First-principles data

La2O5S2Ti2 [I4/mmm] | r2SCAN meta-GGA | mean electron mass 0.94 m_e
(H5O2)2(SO4) [P-421c] | r2SCAN+rVV10 | mean electron mass 0.54 m_e